DFT results

According to r2SCAN+D4, Li2HgCdBi2 (P21/m) has a bulk modulus of 29 GPa.

According to r2SCAN+rVV10, Y2GeTe4 (No. 62) has a net magnetic moment of 0.00 μB/atom.

At the PBEsol+DMFT at 600 K with a fixed double counting level, Hf2Mn3Al (No. 194) (double counting: fixed, bands: pbesol, kelvin: 600) shows a magnetic ions' share of the states at the poorer edge of the gap by DMFT, taken as 0 if there is no gap or a wide band sets it of 0.00 %.

According to r2SCAN+rVV10, OsTe2Cl12 (No. 2) has a formation energy of -0.76 eV/atom.

At the r2SCAN level, MgReN3 (Aem2) shows a bulk modulus of 24 GPa.

At the r2SCAN+rVV10 level, the (011) surface of InGaGe2Te (Imma) shows a work function of 4.43 eV.

At the r2SCAN level, Li4ZnBeO4 (No. 121) shows a formation energy of -1.93 eV/atom.

At the r2SCAN level, the (22-1) In2Cr2O7 surface (No. 9) (remark: may be polar) shows a surface energy of 1.16 J/m2.

At the r2SCAN+rVV10 level, Zn2P2S6 (No. 12) shows a volume of 19.8 Å³/atom.

At the r2SCAN level, IrZn4C3 (No. 147) shows a formation energy of -0.08 eV/atom.

At the r2SCAN level, Ru2WO6 (No. 60) (remark: the magnetic order is undecided) shows a largest atomic moment of 0.88 μB, a magnetisation of 0.25 T, a size of the spin polarisation at Fermi level of 79 % and a lead of parallel spins over the best other order of 0.0 meV per magnetic atom.

According to r2SCAN, YRuVO6 (No. 66) has a net magnetic moment of 0.13 μB/atom.

At the r2SCAN+rVV10 level, NiHf2GeTe5 (No. 164) shows a volume of 26.9 Å³/atom.

According to r2SCAN, ScIn3O6 (No. 206) has a density of 6.27 g/cm³, an energy above competing phases of 29 meV/atom and a cohesive energy of 5.15 eV/atom.

According to r2SCAN, TiPt6Cu5 (No. 65) has a volume of 13.7 Å³/atom.

According to r2SCAN, Fe6AlGe (No. 123) has a formation energy of -0.13 eV/atom.

At the r2SCAN+U level, MnWO4 (No. 13) shows a theoretical band gap of 2.58 eV.

At the r2SCAN level, Sc2FeNi4AlB2 (No. 127) shows a net magnetic moment of 0.00 μB/atom.

At the r2SCAN+rVV10 level, In3SbS4 (No. 11) shows a volume of 26.5 Å³/atom.

At the r2SCAN level, Ta2Co3Ge (P63/mmc) shows a density of 13.07 g/cm³, an energy above competing phases of 77 meV/atom, a cohesive energy of 5.89 eV/atom and a states at Fermi level of 0.89 per eV per atom.

At the r2SCAN+rVV10 level, Nb2SeO6 (No. 1) shows a theoretical band gap of 1.14 eV.

At the r2SCAN level, GeP2 (No. 62) shows a bulk modulus of 23 GPa.

According to r2SCAN+U, Ca4NiO5 (No. 59) has a density of 3.91 g/cm³ and an energy above competing phases of 43 meV/atom.

At the HSE06 level, Li8GeO3N2 (No. 119) shows a theoretical band gap of 3.86 eV.